Crystal  System  Method  Remark  Energy relative to the wurtzite phase [meV per formula unit]
zinc-blende Ga0.75Sc0.25N with charge-compensating vacancies on 2.08% of the cation sublattice and 2.08% of the N sublattice  fully relaxed Ga35Sc12N47 supercell, one special quasi-random structure  r2SCAN  not checked against measurements  64.6
layered hexagonal (held flat) GaN with Yb on 16.7% of the cation sites  stress-free, one quasi-random Ga40Yb8N48 cell  r2SCAN  not checked against measurements  360.8
Sc-substituted AlN in the zinc blende structure, with a Sc cation site fraction of 27.1%  fully relaxed Al35Sc13N48 supercell, one special quasi-random structure  PBEsol  not checked against measurements  92.8
zinc and silicon co-doped AlN, rocksalt phase, at 8.33% and 8.33% of the cation sites, respectively  fully relaxed Al40Zn4Si4N48 supercell, one special quasi-random structure  LDA  the same calculation in r2SCAN+rVV10 missed its lab check  275.4